DFT results

When MgSnI4 [C2/m] is calculated with HSE06 hybrid DFT, the theoretical band gap is 2.68 eV.
We ran BEEF-vdW on Zr7Pd13 [C2/m, No. 12] and found that its volume is 17.9 Å³ per atom.
When La2Ru2Al [P4/mbm] is calculated with r2SCAN meta-GGA, the magnetic moment is 0.00 μB per atom.
We ran VASP (PBEsol with hybrid band edges) on SnSe, doped with 10^18.7 cm⁻³ Na, grown at 550 °C with anion share 1 and found that its log10 of the holes per cm³ is 19.33, its acceptor level is 0.00163 eV, its log10 of the compensating charge per cm³ is 14.63, its log10 of the solubility per cm³ is 20.16 and its supersaturation is -0.412 eV.
We ran r2SCAN meta-GGA on KBa2Br5 [P21/c] and found that its density is 4.09 g/cm³, its energy above competing phases is 7 meV/atom and its cohesive energy is 3.85 eV/atom.
We ran HSE06 hybrid DFT on Tl2AlSe2Br [I-4m2, No. 119] and found that its theoretical least direct gap is 2.18 eV.
When KTaN2 [P4/nmm, No. 129] is calculated with r2SCAN+rVV10, the density is 6.15 g/cm³, the energy above competing phases is 91 meV/atom and the cohesive energy is 5.76 eV/atom.
When BaTh3Cu2Ge4 [R-3m, No. 166] is calculated with r2SCAN, with faces that PET-OMat relaxed and DFT didn't, the formation energy of a 5 nm particle, from slabs that a learned potential alone relaxed is -0.558 eV per atom.